YRh3C (Pm-3m), +3% strain applied along the [111] axis by r2SCAN+D3(BJ) → calculated band gap 0.00 eV
VMo2IrO8 (Imm2), at 10 GPa by r2SCAN meta-GGA → calculated band gap 0.00 eV
NiFe5Pt2 (Cmmm) by DFT (PBE) → calculated band gap 0.00 eV
TiTa3N4 (R-3m), at 2 gigapascals by SCAN → calculated band gap 0.00 eV
Ga2BP3 (Imm2), -3% biaxial strain in the (001) plane by HSE06@PBE → calculated band gap 1.19 eV
rutile HfO2 (P42/mnm) by HSE06@PBE → calculated band gap 5.73 eV; vs measured: HfO2 (monoclinic, P21/c): band gap = 5.7 eV
ordered Sn0.25Ge0.75Te (Cm) by HSE06@PBE → calculated band gap 0.38 eV
P-gold(I) bromide by GW (G0W0@PBE) → calculated band gap 2.55 eV